Computed values

| Crystal | System | Functional | Remark | Result |
|---|---|---|---|---|
| (0001)-oriented wurtzite Ga0.67Sc0.33N between shorted (111)-oriented silver electrodes | 8 cation planes thick, ordered alloy with zigzag chains of the rarer cation, fcc Ag strained to fit the film, abrupt single-domain model | r2SCAN+rVV10 | not checked against measurements | minimum principal strain of the electrode matched to the film (tensile positive) -0.9 %; principal strain ε_max of the electrode constrained to the film lattice (negative if compressive) -0.9 % |
| adsorbate-free In0.5Ga0.5As(110) | etch step *InF + HF(g) → *InF-F + H (on 1 As) (HF splitting its H-F bond; once the site has reacted with 1 HF), 1.46 nm² cell | r2SCAN+rVV10 | the alloy is an ordered stand-in; the saddle covers only a later part of the step; charges from the smooth valence density | atoms-in-molecules charge on the reacting indium atom in the transition structure 1.04 e; atoms-in-molecules charge on the reacting arsenic atom in the transition structure -0.62 e; atoms-in-molecules charge on the reacting fluorine atom in the transition structure -0.75 e; atoms-in-molecules charge on the reacting hydrogen atom in the transition structure 0.27 e |
| cubic SrTiO3 (Pm-3m) with a 6.25% Y fraction on the Sr sublattice (1.0×10²¹ cm⁻³) | periodic array of neutral dopants, at the undoped r2SCAN lattice | r²SCAN | the same calculation in HSE06 missed its lab check; forms that distort the whole host were lower | optical effective mass change with SOC relative to the value without SOC (undoped host, rigid bands, equal electron count) 1 % |
| bare Cu2O (111) substrate | C atom (in C3H7Cl2Si; bonded to 2 H, C and Si) of reacted Si(nPr)Cl3 (split into C3H7Cl2Si (on Cu and O) and Cl (on Cu)), coverage 0.81 per nm² | r2SCAN on r2SCAN+rVV10 geometries | another termination may be more stable; the surface is metastable, as it has a lower form; includes a rearrangement of the slab; other products may be lower | C Bader charge (ground state) -0.75 e; net Bader charge of the core-ionized carbon atom, core-hole charge included -1.40 e; adsorbate Bader electron gain in the core-hole state (overstates charge transfer) 0.21 |